Calculated properties

Calculations on the surface step SiH<sub>3</sub>CH<sub>3</sub>* → CH<sub>3</sub>* + SiH<sub>3</sub>* on Si-terminated C54-TiSi<sub>2</sub>(111) with a preadsorbed C<sub>6</sub>H<sub>6</sub> coverage of 1.7 nm⁻² (1.82 nm² cell) with rev-vdW-DF2 yield a d<sub>TS</sub>(C-Si), breaking bond of 2.27 Å, a ν<sub>imag</sub> of the transition state (magnitude, slab frozen) of 147 1/cm, a net charge on the adsorbate at the saddle point (Bader partitioning) of -0.51 e and a ZPE(TS) − ZPE(reactant state) of 0.01 eV.

Calculations on Ag on Al's site in Al7BN8 (space group Cm) (an ordered alloy, on the 4b site with 4 N neighbours at a mean 1.90 Å, in the growth that favours it most, with chemical potentials relative to the elements of 0 eV for Ag and -2.23 eV for Al) with r²SCAN with HSE06 band edges (remark: the host itself is unstable; the chemical potentials are unsure; not checked against measurements) yield a formation energy E<sub>f</sub> of the defect with charge +2 for a Fermi level at the top of the valence band of 3.37 eV, a formation energy E<sub>f</sub> of the defect with charge +1 for a Fermi level at the top of the valence band of 4.36 eV, a formation energy E<sub>f</sub> of the defect with charge 0 for a Fermi level at the top of the valence band of 5.42 eV, a formation energy E<sub>f</sub> of the defect with charge -2 for a Fermi level at the top of the valence band of 9.88 eV and a formation energy E<sub>f</sub> of the defect with charge -3 for a Fermi level at the top of the valence band of 15.44 eV.

With r²SCAN, we obtain for an In atom (bonded to 5 O; 3.13 Å from the defect) at interstitial H (charge -1; as H on metal; nearest metals In at 1.8 Å, In at 2.0 Å, In at 2.9 Å, In at 3.1 Å and In at 3.1 Å) in amorphous-phase In<sub>2</sub>O<sub>3</sub> (remark: not checked against measurements; a learned potential made the glass; usually not the lowest form at this charge; includes a lasting rearrangement of the glass; without the cell's charged background, about 0.2 eV higher per unit of positive charge; with the core hole its sign may differ) an In 1s binding energy shift without final-state effects, relative to the In average in the defect-free film of 0.21 eV and an initial-state In 1s core-level shift (CLS) from the same atom's binding energy in the pristine structure of -0.12 eV.

With r²SCAN+rVV10, we obtain for the reaction Si-O + H2S → Si-SH + H-O of one molecule with one Si-O bond in vitreous La<sub>2</sub>Si<sub>2</sub>O<sub>7</sub> (at one 1.65 Å bond picked for a low transition state, with the attacked Si bonded to 4 O, and the leaving O to 1 Si and 2 La at angles of 96° and 108° to the bond, in the product) (remark: a learned potential made the glass; other bonds change too; the molecule falls apart with no barrier; the attacked bond doesn't fully break) a distance between the attacked Si and the leaving O of 1.70 Å, a d(Si–S) between the attacked atom and the S from the molecule of 2.46 Å, a d(S_molecule–H_transferred) of 2.58 Å and an O(leaving)–H(transferred) distance of 1.02 Å.

With a mean-field microkinetic model on r²SCAN+rVV10//rev-vdW-DF2 (worse than guessing on published processes), we obtain for thermal ALD of Pt on Pt(111) from Pt(CH3)2(cod), then O3, then H2 (doses: 10 Pa for 2 s then 100 Pa for 10 s then 100 Pa for 10 s, with 5 s purges, cod: 1,5-cyclooctadiene) (remark: this model missed its lab check; the precursor already loosens a ligand as it lands; the model has no sink for the precursor's carbon, so any that stays limits growth; self-limited growth) a net growth per cycle (GPC) of Pt at 200 °C of 2.0 atoms/nm², a net growth per cycle (GPC) of Pt at 300 °C of 2.8 atoms/nm² and a net growth per cycle (GPC) of Pt at 400 °C of 2.8 atoms/nm².

Calculations on Lu on Hf's site next to Nb on Hf's site in monoclinic HfO2 (space group P21/c) (charge +1, spin 1/2, about C1 symmetry, nucleus: O with 3 Hf at 2.06 to 2.16 Å, 2.65 Å from the atom with the most spin) with PBEsol on HSE06 geometries (remark: the sign means little, as η is near 1) yield a C<sub>Q</sub>(¹⁷O) of 1.06 MHz.

With HSE06, we obtain for As on Se's site in free-standing monolayer 1T-SnSe2 (remark: such sites, shapes and spins missed their lab check) a net spin magnetic moment (q = 0) of 1 μ_B, a nearest-neighbour As–Sn distance in charge state 0 of 2.67 Å, a q<sub>Bader</sub>(As), charge state 0 of -0.38 e, a net spin magnetic moment (q = -1) of 0.0 μ_B, a nearest-neighbour As–Sn distance in charge state -1 of 2.66 Å and a q<sub>Bader</sub>(As), charge state -1 of -0.47 e.

Calculations on 5-layer MoSe<sub>2</sub> in AbA CaC BcB CaC AbA stacking (sites lettered from the bottom, anions in capitals) with rev-vdW-DF2 (remark: not checked against measurements) yield an a (constrained to the monolayer lattice constant a<sub>ML</sub>) of 3.294 Å, a dipole potential step (upper vacuum relative to lower vacuum) of 0.0 mV and a 2D polarization P<sub>z</sub> (+z upward, normal to the layers) of 0.000 pC/m.

With LAK on r²SCAN geometries, we obtain for a Zn atom (bonded to 4 O; 3.78 Å from the defect) at interstitial H (charge -1; as a hydroxyl; nearest metals Ga at 2.4 Å, Ga at 2.5 Å, Zn at 2.8 Å, Ga at 2.8 Å and Zn at 3.3 Å) in amorphous ternary oxide containing gallium and zinc in a mole ratio of 1 to 2 (remark: such values missed their lab check; a learned potential made the glass; it may ionize in a larger cell; metals trap two of the electrons, and in HSE06 such forms are almost never as stable as charge +1; includes a lasting rearrangement of the glass) a ⁶⁷Zn quadrupolar coupling constant C_Q of 18.3 MHz.

With GGA-PBEsol, we obtain for the polar Pca2₁ phase of HfO<sub>2</sub> with 6.25 cat.% Ba and 12.5 cat.% Nb (stress-free, one quasi-random Hf26Nb4Ba2O64 cell, single domain, axis 1 the long one and 3 along the polarization as counted from fluorite) (remark: not checked against measurements) a d33 of -1.6 pm/V, a d31 of -5.3 pm/V, a d32 of -3.9 pm/V, a d15 of -4.8 pm/V, a d24 of 7.1 pm/V and a piezoelectric strain coefficient d33,f of a laterally clamped film, along c of -4.41 pm/V.

With PBE0-D3(BJ)/SMD//B3LYP-D4, we obtain for SiH(GeH<sub>3</sub>)(OH)–GeH<sub>3</sub> + H2O (aqueous Si–Ge cleavage assisted by H<sub>3</sub>PO<sub>4</sub>, SiGe cluster model) (3 further explicit waters, etchant at 1 mol/L, direct path with no adduct) (remark: this method missed its lab check; ωB97M-V's barriers for Ge and SiGe are far above those from measured etch rates) a Gibbs free energy barrier at 25 °C (largest rise from the reactants or any preceding minimum) of 92.5 kJ/mol and a decadic logarithm of the Eyring–Polanyi rate per bond in s⁻¹ at 25 °C with etchant at 1 mol dm⁻³ of -3.4.

Calculations on the band of the O-H stretch of OH bonded to Hf and Si (one mode per cell) at the reacting site before the step O-HfCl2(OH)* + H2O → O-HfCl(OH)2* + HCl (earlier: HfCl4 binds at O-H and loses Cl as HCl, then H2O replaces the grafted group's Cl with OH, releasing HCl) on (101)-oriented alpha-cristobalite SiO<sub>2</sub> with 4.9 Q3 Si-OH surface sites per nm² (1.6 nm² cell) with GGA-PBEsol yield a d<sub>avg</sub> of the bonds involved in the stretching mode of 0.981 Å.